Computed values

## initially bare InP(110), after adsorbing 5.4 H per nm², 1.47 nm² cell
r²SCAN+rVV10 results
back-bond scission count per cell: 0.0

## rearranged form of fluorinated β-Ga2O3(010), with terminal F and bridging F, after replacing 4.4 O per nm² by 2 F each, 1.37 nm² supercell
r²SCAN+rVV10 results
remark: a rebuilt layer, which a real surface needn't reach
back-bond scission count per cell: 5

## O-covered Cu(111) at a coverage of 6.1 O atoms/nm², starting from the clean surface, 0.66 nm² supercell
r²SCAN+rVV10 results
back-bond scission count per cell: 0.0

## HF-adsorbed MgO(100) (surface density 0.7 HF nm⁻², no preadsorbed species), 1.41 nm² supercell
r²SCAN+rVV10 results
back-bond scission count per cell: 0.0

## hydroxylated m-HfO<sub>2</sub>(001) [7.6 bridging OH nm⁻², 5.7 OH nm⁻² → Br], 1.05 nm² supercell
r²SCAN+rVV10 results
back-bond scission count per cell: 0.0

## initially clean amorphous Al<sub>2</sub>O<sub>3</sub> with 7.2 O atoms per nm² each replaced by 2 Cl, 1.11 nm² supercell
r²SCAN+rVV10 results
remark: a rebuilt layer, which a real surface needn't reach; one patch of a glass that a learned potential made
back-bond scission count per cell: 7

## initially bare Si0.5Ge0.5(100), with buckled dimers (p(2×2)), after adsorbing 1.6 Br per nm², 1.23 nm² cell
r²SCAN+rVV10 results
remark: one random arrangement of the alloy
back-bond scission count per cell: 0.0

## initially bare anatase TiO2(101), after replacing 3.4 O per nm² by 2 Cl each, 1.16 nm² cell
r²SCAN+rVV10 results
back-bond scission count per cell: 0.0

## Cl-covered Ag(100) at a coverage of 18.1 Cl atoms/nm², starting from the clean surface, 1.33 nm² supercell
r²SCAN+rVV10 results
remark: a rebuilt layer, which a real surface needn't reach
back-bond scission count per cell: 80

## initially bare Al(100), after adsorbing 3.1 Cl per nm², 1.27 nm² cell
r²SCAN+rVV10 results
remark: a rebuilt layer, which a real surface needn't reach
back-bond scission count per cell: 14

## a rearranged form of amorphous Si3N4 with NH2 and NH, after adsorbing 6.9 HF per nm², 1.16 nm² cell
r²SCAN+rVV10 results
remark: a rebuilt layer, which a real surface needn't reach; one patch of a glass that a learned potential made
back-bond scission count per cell: 7

## Si(100)-(2×1) slab with one H per dimer atom, after 3.4 HCl molecules per nm² are adsorbed, 1.18 nm² supercell
r²SCAN+rVV10 results
remark: a rebuilt layer, which a real surface needn't reach
back-bond scission count per cell: 4

## F-covered Ru(0001) at a coverage of 5.3 F atoms/nm², starting from the clean surface, 0.76 nm² supercell
r²SCAN+rVV10 results
back-bond scission count per cell: 0.0

## Br-covered TiN(100) at a coverage of 8.4 Br atoms/nm², starting from the clean surface, 0.71 nm² supercell
r²SCAN+rVV10 results
back-bond scission count per cell: 0.0

## initially bare Ir(111), after adsorbing 11.8 N per nm², 0.76 nm² cell
r²SCAN+rVV10 results
back-bond scission count per cell: 0.0

## O-covered RuAl(110) at a coverage of 16.0 O atoms/nm², starting from the clean surface, 1.00 nm² supercell
r²SCAN+rVV10 results
remark: a rebuilt layer, which a real surface needn't reach; r2SCAN+rVV10's magnetism here may be an artefact
back-bond scission count per cell: 69

## monolayer MoS2, after replacing 5.7 S per nm² by F, 1.40 nm² cell
r²SCAN+rVV10 results
remark: a rebuilt layer, which a real surface needn't reach
back-bond scission count per cell: 8

## initially clean amorphous InGaZnO<sub>4</sub> with 6.0 O atoms per nm² each replaced by 2 F, 1.16 nm² supercell
r²SCAN+rVV10 results
remark: one patch of a glass that a learned potential made
back-bond scission count per cell: 0.0

## AlN(0001) surface with 3/4 ML NH<sub>2</sub> and 1/4 ML NH<sub>3</sub> atop Al, after substitution of F for 9.0 NH<sub>2</sub> per nm², 1.00 nm² supercell
r²SCAN+rVV10 results
remark: the polar slab has an unscreened field
back-bond scission count per cell: 0.0

## fluorinated bixbyite In<sub>2</sub>O<sub>3</sub>(111), 3.4 bridging F nm⁻², after 2.3 O nm⁻² were each replaced by 2 F, 1.78 nm² supercell
r²SCAN+rVV10 results
remark: a rebuilt layer, which a real surface needn't reach
back-bond scission count per cell: 2

## SiO<sub>2</sub>(101) (α-cristobalite, 4.9 single silanols per nm² as prepared) after adsorption of HCl to a coverage of 2.5 per nm², 1.63 nm² supercell
r²SCAN+rVV10 results
back-bond scission count per cell: 0.0

## HF-treated ZnO(10-10) (wurtzite, bare before treatment, 0.7 molecules adsorbed per nm²), 1.34 nm² supercell
r²SCAN+rVV10 results
back-bond scission count per cell: 0.0

## O-covered Rh(100) at a coverage of 13.9 O atoms/nm², starting from the clean surface, 1.15 nm² supercell
r²SCAN+rVV10 results
remark: a rebuilt layer, which a real surface needn't reach; its electronic state is in doubt
back-bond scission count per cell: 16

## a rearranged form of bare C54-TiSi2(001), after adsorbing 7.7 H per nm², 1.57 nm² cell
r²SCAN+rVV10 results
remark: a rebuilt layer, which a real surface needn't reach
back-bond scission count per cell: 10